DFT results

Q: What does DFT-r2SCAN give for substitutional Si on the As site (SiAs) (site 1 of 2) in CaAsSe3 (P1) (1-in-6 replacement) (remark: doubtful)?
A: The computed widest gap near the Fermi level is 0.684 eV.

Task: estimate the HSE06+D3(BJ) result for a neutral Al vacancy (VAl) (site 3 of 3) in Al3B5N5P3 (Cm) (32 atoms per supercell).
Answer: computed widest gap near the Fermi level 0.865 eV and computed gap between filled and empty levels 0.000 eV

Q: What does DFT-PBEsol give for substitutional F on the S site (FS) in a sheet of ordered InTe0.5S0.5 (1-in-9 replacement)?
A: The computed widest gap near the Fermi level is 0.505 eV and the computed gap between filled and empty levels is 0.000 eV.

Task: estimate the optB86b-vdW result for a neutral Mg-on-In antisite (site 1 of 2) in MgIn2HfO6 (R3) (40-atom cell).
Answer: computed widest gap near the Fermi level 2.809 eV and computed gap between filled and empty levels 0.000 eV